Computed values

Task: estimate the RPA, on RPBE's structures result for orthorhombic Ga₃Pt₅(111) surface [Cmmm, No. 65].
Answer: CO adsorption energy (RPA) -1.38 eV

Task: estimate the RPA, on RPBE's structures result for rhombohedral Al₄Rh₃(0001) surface [R3̄m, No. 166].
Answer: CO adsorption energy (RPA) -1.24 eV

Task: estimate the RPA, on RPBE's structures result for hexagonal Rh₅Y(112̄1) surface [P6/mmm, No. 191].
Answer: CO adsorption energy (RPA) -2.02 eV

Task: estimate the RPA, on RPBE's structures result for the (112) surface of Ca2Ir2Ga [Immm].
Answer: CO adsorption energy (RPA) -2.05 eV

Q: What does RPA, on RPBE's structures give for hexagonal Ga₂Rh₃La(112̄1) surface [P6/mmm, No. 191]?
A: The CO adsorption energy (RPA) is -1.60 eV.

Q: What does RPA, on RPBE's structures give for orthorhombic Ga₂RuCe(111) surface [Cmcm, No. 63] (sites: 2)?
A: The CO adsorption energy (RPA) is -1.22 eV.

Q: What does RPA, on RPBE's structures give for tetragonal Zn₂CaGe₂(112) surface [I4/mmm, No. 139]?
A: The CO adsorption energy (RPA) is -0.36 eV.

Task: estimate the RPA, on RPBE's structures result for hexagonal Ti₂Si(0001) surface [P6̄2m, No. 189].
Answer: CO adsorption energy (RPA) -2.50 eV

Q: What does RPA, on RPBE's structures give for tetragonal TiZrAs(001) surface [I4/mmm, No. 139]?
A: The CO adsorption energy (RPA) is -1.11 eV.

Task: estimate the RPA, on RPBE's structures result for tetragonal RuCaB(001) surface [P4/nmm, No. 129].
Answer: CO adsorption energy (RPA) -1.12 eV

Task: estimate the RPA, on RPBE's structures result for cubic ZnIrTi₆(100) surface [Pm3̄, No. 200].
Answer: CO adsorption energy (RPA) -2.61 eV

Task: estimate the RPA, on RPBE's structures result for the (111) surface of HfNiIr2 [P4/mmm].
Answer: CO adsorption energy (RPA) -1.80 eV